Computed values

We ran r2SCAN+rVV10 on tetragonal MgZn$_4$S$_5$ (I-4) and found that its magnetization M is 0.00 Bohr magnetons per atom.
When tetragonal MnCo$_3$Ga$_4$(112) (P4/mmm) is calculated with r2SCAN meta-GGA (remark: on (112), N next to Mn, H to Co and Mn), the dissociative adsorption barrier of gas-phase NH$_3$ (r2SCAN) is 0.73 eV, the DFT-r2SCAN reaction barrier for NH$_3$ dissociation from the adsorbed molecular precursor is 1.47 eV and the r2SCAN saddle-point energy for NH$_3$ dissociation is 0.73 eV.
When trigonal BiInTeO$_6$ (P321) is calculated with r2SCAN meta-GGA, the magnetization M is 0.00 Bohr magnetons per atom.
We ran DFT-LDA on the (001) surface of ZrNb5C4 (C2/m) and found that its E$_{vac}$ − E$_F$ is 3.55 eV.
We ran HSE06 hybrid DFT on monoclinic erbium pyrosilicate (C2/m) and found that its mass density is 5.95 g/cc and its energy relative to competing phases is -22 meV per atom. Measurements on it find a density of 5.81 g/cm³ (type C (monoclinic), powder, X-ray density).
When trigonal Ti$_2$SnO$_6$ (P-31m) is calculated with r2SCAN+rVV10, the mass density is 5.36 g/cc, the energy relative to competing phases is 39 meV per atom and the energy of cohesion is 6.24 eV atom⁻¹.
We ran r2SCAN+rVV10 on tetragonal AgGaSnSe$_4$ (I-4) and found that its mass density is 5.42 g/cc, its energy relative to competing phases is 11 meV per atom and its energy of cohesion is 3.38 eV atom⁻¹. When AgGaSnSe4 (tetragonal) is measured, the density is 5.419 g/cm³ (calculated from X-ray cell).
When the (111) surface of Zr3PbC (Pm-3m) is calculated with r2SCAN+rVV10, the E$_{vac}$ − E$_F$ is 3.91 eV.
We ran r2SCAN+rVV10 on Ni4Cu5 (I4/mmm) and found that its volume per atom is 10.8 Å3/atom.
We ran r2SCAN meta-GGA on Ba7CaGa32O56 (C2) and found that its magnetization M is 0.00 Bohr magnetons per atom.
When zircon-type lutetium vanadate (I4$_1$/amd) is calculated with HSE06, of the electrons alone, at long wavelengths, the refractive index anisotropy (Δn) is 0.168 and the real part of the refractive index is 1.958.
When monoclinic HfNb$_3$C$_4$(101) (C2/m) is calculated with r2SCAN meta-GGA, the E$_{vac}$ − E$_F$ is 3.48 eV.
When tetragonal ferrous sulfide is calculated with r2SCAN+rVV10, the largest atomic magnetic moment is 2.93 μ_B, the magnetic polarization J is 0.00 T and the energy of the lowest non-ferromagnetic order relative to the ferromagnetic state is -369 meV per magnetic atom. In the lab, FeS (hexagonal) shows an ordered moment of 4 μB (for Fe, neutron diffraction).
We ran r2SCAN meta-GGA on tetragonal AgAl$_3$Sb$_2$Te$_2$ (P-4m2) and found that its magnetization M is 0.00 Bohr magnetons per atom.
When D022 Pd$_3$In(112) is calculated with r2SCAN meta-GGA, the non-dissociative H$_2$O adsorption energy with the r2SCAN functional is -0.37 eV.
We ran r2SCAN meta-GGA on orthorhombic Sc$_2$Ni$_2$Hg (Cmmm) and found that its modulus of rigidity is 36 GPa and its Young's modulus is 96 GPa.